r²SCAN run on TiNb2Mo5 (I4/mmm, tetragonal) finished: unit-cell parameter a = 6.372 angstrom, lattice constant c = 6.370 angstrom, density = 9.161 g/cm^3, avg. NN distance rNN = 2.759 angstrom, Nb–neighbour distance averaged over the 8 closest atoms = 2.759 angstrom
GGA-PBEsol run on La6In2N, (111)-oriented film, ca. 12 Å thick, in the ordered crystal's own setting finished: unit-cell parameter a = 7.137 angstrom, avg. NN distance rNN = 2.694 angstrom, thickness between the outermost atoms = 8.729 angstrom
GGA-PBEsol run on Ge13Si3 (Cm), P substituting for Si (site 2 of 3), 1 in 12 finished: unit-cell parameter a = 6.905 angstrom, b = 3.984 angstrom, lattice constant c = 26.00 angstrom, average distance from the dopant site to its 4 nearest neighbors = 2.428 angstrom, per-atom volume change ΔV/V0 = 0.223 %
r²SCAN run on La4RhO7 (C2/m, monoclinic) finished: unit-cell parameter a = 13.61 angstrom, b = 3.949 angstrom, lattice constant c = 9.464 angstrom
r²SCAN run on Cd8S2Se5Te (Cm, monoclinic), Cl-for-S substitution (Cl_S) (site 2 of 2), 1 in every 4 substituted finished: unit-cell parameter a = 29.48 angstrom, b = 4.367 angstrom, lattice constant c = 7.542 angstrom, average distance from the dopant site to its 4 nearest neighbors = 2.822 angstrom, per-atom volume change ΔV/V0 = 2.131 %
r²SCAN run on Hf3TaN4 (Pmm2), Ti substituting for Hf (site 2 of 3), 1 in 12 finished: unit-cell parameter a = 3.083 angstrom, b = 5.441 angstrom, lattice constant c = 5.348 angstrom, average distance from the dopant site to its 6 nearest neighbors = 2.250 angstrom, per-atom volume change ΔV/V0 = -0.945 %
r²SCAN run on φ-Mn3Al10, Re-for-Mn substitution (Re_Mn), 1 in every 6 substituted finished: unit-cell parameter a = 7.532 angstrom, lattice constant c = 7.885 angstrom, average distance from the dopant site to its 12 nearest neighbors = 2.655 angstrom, per-atom volume change ΔV/V0 = 1.727 %
rVV10 run on MnSe (P4/nmm, tetragonal) finished: unit-cell parameter a = 4.029 angstrom, lattice constant c = 5.525 angstrom
r2SCAN+rVV10 run on MoO3-II (P21/m, monoclinic), P-for-Mo substitution (P_Mo), x_P = 12.5% finished: unit-cell parameter a = 3.883 angstrom, b = 3.613 angstrom, lattice constant c = 7.518 angstrom, average distance from the dopant site to its 4 nearest neighbors = 1.551 angstrom, per-atom volume change ΔV/V0 = 3.774 %
r²SCAN run on BaNiGe (Cmce, orthorhombic) finished: unit-cell parameter a = 10.07 angstrom, b = 7.745 angstrom, lattice constant c = 7.746 angstrom, density = 5.907 g/cm^3, avg. NN distance rNN = 2.633 angstrom, minimum interatomic distance = 2.270 angstrom
r2SCAN+D3(BJ) run on NiNb2S4Se2 (C2/m, monoclinic) finished: unit-cell parameter a = 12.09 angstrom, b = 3.313 angstrom, lattice constant c = 9.833 angstrom, density = 4.993 g/cm^3, avg. NN distance rNN = 2.342 angstrom, conventional unit cell angle β = 116.4 degrees
r²SCAN run on Sr2RhPt3Si4 (P-4m2, tetragonal) finished: unit-cell parameter a = 4.220 angstrom, lattice constant c = 10.12 angstrom